formula  space group  system  method  remark  result
ZnHgBe2Te4  P3m1, No. 156  (11-20) facet, 8.3 Å thin film  HISS  doubtful: it includes the strain energy of another functional's geometry  surface energy 0.16 J m⁻²
ilmenite-type ZnGeO3  R-3, No. 148  (10-11) facet, 12.4 Å thin film  r²SCAN  -  surface energy 1.54 J m⁻²
NiPd2CoMn4  I4/mmm, No. 139  -  GGA-PBEsol  -  density of states N(E) averaged over approximately EF ± 0.4 eV 0.580 states/eV per atom; DOS spin polarization near EF -3.87 %; G_VRH 65.46 GPa; Hill-averaged Young's modulus 174.0 GPa; elastic tensor component C11 211.0 GPa; elastic tensor component C12 147.9 GPa
Ga5AgMg4  P4/mmm, No. 123  -  SevenNet-0 (machine-learned potential)  -  heat of formation -0.11 eV atom⁻¹
CuC4N2H4Cl2  -  Zn_Cu center in a sheet, substituted fraction x = 1/4  HSE  -  E_vac − E_CBM 3.81 eV
Ni2LiSi  Fm-3m, No. 225  (110) facet, 7.7 Å thin film  r2SCAN+rVV10  -  surface energy 1.60 J m⁻²
Ga3Al3N5P  Pm  neutral N vacancy (site 1 of 5), 24-atom cell, from the pure elements  PET-OMat-S (machine-learned potential)  -  formation enthalpy 3.76 eV
Al2GaPt4Y  R-3m, No. 166  Si_Ga center, substituted fraction x = 1/4  SevenNet-0 (machine-learned potential)  -  ΔE_sub -0.17 eV
GaFrSSe  P-1, No. 2  -  r²SCAN  -  calculated band gap 3.13 eV
TbCuAs2  P4/nmm  neutral Tb vacancy, 32-atom cell, from the pure elements  GGA-PBEsol  -  formation enthalpy 4.71 eV
Cs2InF5  P4/mmm  Rb substituting for Cs, 1 in 8  HSE  -  calculated widest gap in the density of states around EF 7.028 eV; calculated energy of the lowest unoccupied state relative to the highest occupied state 7.028 eV
Ga3Rh2RuSc3  P-62m, No. 189  -  GGA-PBEsol  -  compression modulus 137 GPa
Mg6MnGa2  P-62m  (10-10) surface, 6.9 Å film  r²SCAN  not the ground state  surface energy 0.77 J m⁻²
Sc2Y3  R-3m, No. 166  (11-20) facet, 6.8 Å thin film  r²SCAN  -  E_vac − EF 3.08 eV
Fe3ZrGe2  P6_3/mmc, No. 194  Ni_Fe center (14-fold site), substituted fraction x = 1/18  r²SCAN  -  ΔE_sub 0.52 eV
Co4Ca2Ge3P  P4mm, No. 99  -  r2SCAN+rVV10  -  density of states N(E) averaged over approximately EF ± 0.4 eV 0.487 states/eV per atom; DOS spin polarization near EF 13.71 %; largest local spin magnetic moment μ_spin 0.543 μB
ScRh2PtB  P2/m  Zn substituting for Pt, 1 in 6  LDA  doubtful: it includes the strain energy of another functional's geometry  ΔE_sub 1.42 eV
Pd5AgSi  P4/mmm  Pt substituting for Pd (12-fold site), 1 in 20  r²SCAN  -  density of states N(E) averaged over approximately EF ± 0.4 eV 0.492 states/eV per atom
TaHfC2  R-3m, No. 166  neutral V_C center, 28-atom supercell  r²SCAN  -  density of states N(E) averaged over approximately EF ± 0.4 eV 0.245 states/eV per atom
antiperovskite Cu4N  Pm-3m  -  GGA-PBEsol  -  density of states N(E) averaged over approximately EF ± 0.4 eV 0.338 states/eV per atom
Sn2ZrS2Se4  Cm, No. 8  -  rVV10  -  heat of formation -0.68 eV atom⁻¹
MoO2  -  (111) slab, approximately 8 Å thick, with S on the outermost O sites  GGA-PBEsol  -  E_vac − EF 5.52 eV
Zn2RuSc2  I4/mmm, No. 139  (110) facet, 4.5 Å thin film  r²SCAN  doubtful  density of states N(E) averaged over approximately EF ± 0.2 eV 0.676 states/eV per atom
Ti2OF5  Imm2  V substituting for Ti, 1 in 8  HSE  -  total magnetic moment per cell 5 μB